Task: estimate the r²SCAN result for Sr2BiF2 (I4/mmm).
Answer: distance between the nearest strontium and fluorine atoms 2.47 Å and distance between the nearest strontium and bismuth atoms 3.62 Å

Task: estimate the r²SCAN result for La2RhIn (Pnma).
Answer: distance between the nearest lanthanum and rhodium atoms 2.85 Å and distance between the nearest rhodium and indium atoms 2.97 Å

Q: What does r2SCAN+rVV10 give for Cs4BeSb2 (R-3m)?
A: The distance between the nearest beryllium and antimony atoms is 2.27 Å, the distance between the nearest cesium and beryllium atoms is 3.79 Å and the distance between the nearest cesium and antimony atoms is 3.81 Å.

Task: estimate the r²SCAN result for Li2CuBr3 (Imm2).
Answer: distance between the nearest copper and bromine atoms 2.46 Å and distance between the nearest lithium and bromine atoms 2.52 Å

Q: What does r2SCAN+rVV10 give for Am3SbTe2 (Immm)?
A: The distance between the nearest americium and antimony atoms is 3.16 Å and the distance between the nearest americium and tellurium atoms is 3.19 Å.

Task: estimate the r2SCAN+U+rVV10 result for Cs2AgCu2Br6 (C2/m).
Answer: distance between the nearest copper and bromine atoms 2.32 Å, distance between the nearest silver and bromine atoms 2.66 Å and distance between the nearest cesium and bromine atoms 3.67 Å

Q: What does r2SCAN+U+rVV10 give for Tl2MnBr4Cl (P4/mmm)?
A: The distance between the nearest manganese and chlorine atoms is 2.41 Å, the distance between the nearest manganese and bromine atoms is 2.54 Å and the distance between the nearest thallium and bromine atoms is 3.50 Å.

Q: What does r2SCAN+U give for Cs3SrV2F9 (P-3m1)?
A: The distance between the nearest vanadium and fluorine atoms is 2.09 Å, the distance between the nearest strontium and fluorine atoms is 2.39 Å and the distance between the nearest cesium and fluorine atoms is 3.09 Å.

Task: estimate the r²SCAN result for La4Ir2Sn (Cmcm).
Answer: distance between the nearest lanthanum and iridium atoms 2.76 Å and distance between the nearest lanthanum and tin atoms 3.24 Å

Task: estimate the r2SCAN+U result for FeTaO4 (C2/m).
Answer: distance between the nearest tantalum and oxygen atoms 1.82 Å and distance between the nearest iron and oxygen atoms 1.90 Å

Q: What does r²SCAN give for K3SrCm2O6 (C2/m)?
A: The minimum Cm–O interatomic distance is 2.27 Å, the distance between the nearest strontium and oxygen atoms is 2.50 Å and the distance between the nearest potassium and oxygen atoms is 2.69 Å.

Q: What does r²SCAN give for VPdPt2 (P4/mmm)?
A: The distance between the nearest palladium and platinum atoms is 2.75 Å and the distance between the nearest vanadium and platinum atoms is 2.75 Å.

Q: What does r²SCAN give for MgPd4 (I4/m)?
A: The distance between the nearest magnesium and palladium atoms is 2.76 Å.

Task: estimate the r2SCAN+rVV10 result for MgC2O4·2H2O (Fddd).
Answer: distance between the nearest hydrogen and oxygen atoms 0.98 Å, distance between the nearest carbon and oxygen atoms 1.25 Å and distance between the nearest magnesium and oxygen atoms 2.04 Å

Q: What does r²SCAN give for Sr2Pd3CuAl4 (P-4m2)?
A: The distance between the nearest copper and aluminum atoms is 2.50 Å, the distance between the nearest palladium and aluminum atoms is 2.50 Å and the distance between the nearest strontium and palladium atoms is 3.31 Å.

Task: estimate the r2SCAN+U result for CsFePaO5 (C2/c).
Answer: distance between the nearest iron and oxygen atoms 1.80 Å, distance between the nearest protactinium and oxygen atoms 2.12 Å and distance between the nearest cesium and oxygen atoms 2.83 Å

Q: What does r2SCAN+rVV10 give for KSnCl3 (R3c)?
A: The distance between the nearest tin and chlorine atoms is 2.59 Å and the distance between the nearest potassium and chlorine atoms is 3.12 Å.

Task: estimate the r2SCAN+U+rVV10 result for KPbFe2I8 (P1).
Answer: distance between the nearest iron and iodine atoms 2.54 Å, distance between the nearest lead and iodine atoms 3.10 Å and distance between the nearest potassium and iodine atoms 3.68 Å

Q: What does r²SCAN give for V2MoMn3B4 (Amm2)?
A: The nearest-neighbour spacing d(B–B) is 1.76 Å, the distance between the nearest manganese and boron atoms is 2.19 Å, the distance between the nearest vanadium and boron atoms is 2.26 Å and the distance between the nearest molybdenum and boron atoms is 2.30 Å.

Q: What does r²SCAN give for ZrAu9 (C2/m)?
A: The nearest-neighbour spacing d(Au–Au) is 2.87 Å and the distance between the nearest zirconium and gold atoms is 2.91 Å.

Task: estimate the r²SCAN result for La2Pd2GeAs (P-6m2).
Answer: distance between the nearest palladium and arsenic atoms 2.52 Å, distance between the nearest palladium and germanium atoms 2.52 Å and distance between the nearest lanthanum and palladium atoms 3.26 Å

Task: estimate the r2SCAN+U+rVV10 result for Mg2VI6 (P-31m).
Answer: distance between the nearest vanadium and iodine atoms 2.87 Å and distance between the nearest magnesium and iodine atoms 2.91 Å

Task: estimate the r2SCAN+rVV10 result for Ba3AgI2 (C2/m).
Answer: distance between the nearest silver and barium atoms 3.31 Å and distance between the nearest barium and iodine atoms 3.49 Å

Task: estimate the r²SCAN result for Mg8Pd2Sn (C2/m).
Answer: distance between the nearest magnesium and palladium atoms 2.59 Å and distance between the nearest magnesium and tin atoms 3.01 Å